[DFT (PBEsol)] Ba2Y2Ge2O (I4/mmm): B0 = 48 GPa
[DFT (PBEsol)] TlAsTe2 (R-3m) (remark: doubtful: it relaxed to a cell whose proportions differ from the given one's by over 8%): B0 = 40 GPa